First-principles data

r2SCAN run on interstitial oxygen at the coincidence interface joining the (110) face of tetragonal WSi2 to the tantalum-terminated (0001) face of TaN in the WC structure, most stable solute position, Γ = 1/0.71 atoms/nm², 4:9 interface supercell, twisted by 0.2°, TaN lattice strained 3.1% and 2.3% (remark: an idealized interface, with no sites tried inside the TaN) finished: d_min(O-Ta) at the O solute = 2.03 Å, d_min(O-W) at the O solute = 2.13 Å, d_min(O-Si) at the O solute = 2.48 Å, d_min(O-N) at the O solute = 2.71 Å, Bader charge on the O solute atom = -1.30 e, Voronoi atomic volume of segregated O = 10.6 Å^3